## Sr2RhZn (space group Amm2, No. 38)
vdW-DF2 results
heat of formation: -0.55 eV atom⁻¹

## Ca3Zn3BiAs2H3 (space group R3)
PBEsol+D3 results
heat of formation: -0.63 eV atom⁻¹